With binary-encounter-Bethe (BEB) theory on Hartree-Fock orbitals with an ωB97M-V threshold, we obtain for gaseous SF4 (name: sulfur tetrafluoride) (remark: not checked against measurements) an ionization rate constant K_iz for Maxwellian electrons at T_e = 2 eV of 1.6e-17 m³/s, an ionization rate constant K_iz for Maxwellian electrons at T_e = 3 eV of 2.2e-16 m³/s, an ionization rate constant K_iz for Maxwellian electrons at T_e = 5 eV of 2.5e-15 m³/s and an ionization rate constant K_iz for Maxwellian electrons at T_e = 10 eV of 2.2e-14 m³/s.

With binary-encounter-Bethe (BEB) theory on Hartree-Fock orbitals with an ωB97M-V threshold, we obtain for gaseous ZnMe(CH2tBu) (name: methyl(neopentyl)zinc) (remark: not checked against measurements) an ionization rate constant K_iz for Maxwellian electrons at T_e = 2 eV of 4.2e-16 m³/s, an ionization rate constant K_iz for Maxwellian electrons at T_e = 3 eV of 3.4e-15 m³/s, an ionization rate constant K_iz for Maxwellian electrons at T_e = 5 eV of 2.3e-14 m³/s and an ionization rate constant K_iz for Maxwellian electrons at T_e = 10 eV of 1.3e-13 m³/s.